First-principles data

A (110) slab of MoHfO$_{4}$ [I4$_{1}$/amd] (t$_{film}$ = 5.3 Å) was studied in HISS, where its calculated band-gap energy equals 3.50 eV.